First-principles data

Within r2SCAN-D4//ωB97X-D3(BJ), gaseous SiF (name: fluorosilylidyne radical) is found to have an adiabatic ionization energy of 7.56 eV.
gaseous SiH(CO) (name: carbonylhydridosilicon) was studied in ωB97M-V//ωB97X-D3(BJ) (remark: not checked against measurements), where its adiabatic ionization energy equals 7.96 eV.
Within CCSD(T)//ωB97X-D3(BJ), gaseous ZrCl4 (name: zirconium tetrachloride) (remark: not checked against measurements) is found to have an adiabatic ionization energy of 11.40 eV, a vertical electron affinity of 0.96 eV, an adiabatic electron affinity of 1.57 eV and an anion vertical detachment energy of 2.19 eV.
gaseous RuS (name: ruthenium monosulfide) was studied in r2SCAN-D4//ωB97X-D3(BJ) (remark: not checked against measurements; a ground state's spin is unsure), where its adiabatic ionization energy equals 8.37 eV.
gaseous Ti(NEt2) (name: (diethylamido)titanium) was studied in PBE0-D3(BJ)//ωB97X-D3(BJ) (remark: not checked against measurements; a ground state's spin is unsure), where its adiabatic ionization energy (the cation is rearranged) equals 5.54 eV, its vertical electron affinity equals 0.38 eV and its adiabatic electron affinity equals 0.52 eV.
Within B2GP-PLYP-D3(BJ)//ωB97X-D3(BJ), gaseous LaBr2 (name: lanthanum dibromide) (remark: not checked against measurements) is found to have an adiabatic ionization energy of 5.95 eV, a vertical electron affinity of 1.25 eV, an adiabatic electron affinity of 1.37 eV and an anion vertical detachment energy of 1.42 eV.
gaseous SiHClI2 (name: chlorodiiodosilane) was studied in B2GP-PLYP-D3(BJ)//ωB97X-D3(BJ) (remark: not checked against measurements), where its adiabatic ionization energy (the cation is rearranged) equals 9.30 eV, its adiabatic electron affinity equals 1.25 eV and its anion vertical detachment energy equals 2.55 eV.
Within B2GP-PLYP-D3(BJ)//ωB97X-D3(BJ), gaseous MoO2Cl(NEtMe) (name: chloro(ethylmethylamido)dioxomolybdenum) (remark: not checked against measurements; the ion is at best metastable) is found to have an adiabatic ionization energy of 8.92 eV.
Within ωB97M-V//ωB97X-D3(BJ), gaseous CrOF4 (name: tetrafluorooxochromium) (remark: not checked against measurements; the double hybrid and the other functionals disagree; spin-contaminated) is found to have an adiabatic ionization energy (the cation is rearranged) of 12.27 eV.
gaseous NH2CHCH2NH2 was studied in ωB97M-V//ωB97X-D3(BJ) (remark: not checked against measurements), where its adiabatic ionization energy equals 5.37 eV.
gaseous Ti(SH) (name: (sulfanyl)titanium) was studied in PBE0-D3(BJ)//ωB97X-D3(BJ) (remark: not checked against measurements), where its adiabatic ionization energy equals 6.72 eV, its vertical electron affinity equals 0.87 eV, its adiabatic electron affinity equals 0.90 eV and its anion vertical detachment energy equals 0.95 eV.
Within ωB97M-V//ωB97X-D3(BJ), gaseous n-C3F7 (name: heptafluoropropyl radical) is found to have an adiabatic ionization energy of 9.04 eV and an adiabatic electron affinity of 2.04 eV.
gaseous Zn(OiPr) (name: isopropoxozinc) was studied in PBE0-D3(BJ)//ωB97X-D3(BJ) (remark: not checked against measurements; the ion is at best metastable), where its adiabatic ionization energy equals 8.04 eV.
gaseous GaClI2 (name: chlorodiiodogallium) was studied in r2SCAN-D4//ωB97X-D3(BJ) (remark: not checked against measurements), where its adiabatic ionization energy equals 9.45 eV and its adiabatic electron affinity equals 2.18 eV.
gaseous La(SMe)2 (name: bis(methanethiolato)lanthanum) was studied in ωB97M-V//ωB97X-D3(BJ) (remark: not checked against measurements), where its adiabatic ionization energy equals 5.17 eV.
Within ωB97M-V//ωB97X-D3(BJ), gaseous TaCl5(NHMe2) (name: pentachloro(dimethylamine)tantalum) (remark: not checked against measurements) is found to have an adiabatic ionization energy (the cation is in loosely held pieces) of 9.02 eV, a vertical electron affinity of 2.11 eV, an adiabatic electron affinity of 2.44 eV and an anion vertical detachment energy of 2.71 eV.